[LAK on r²SCAN geometries] low-density a-InGaZnO4 (ρ = 5.53 g/cm³), Zn atom (bonded to 5 O; 2.91 Å from the defect) at interstitial H (charge -1; as a hydroxyl; nearest metals Zn at 2.3 Å, In at 2.6 Å, Zn at 2.9 Å, In at 2.9 Å and Ga at 2.9 Å) (remark: such values missed their lab check; a learned potential made the glass; metals trap two of the electrons, and in HSE06 such forms are almost never as stable as charge +1): zinc-67 quadrupolar coupling C_Q = 8.6 MHz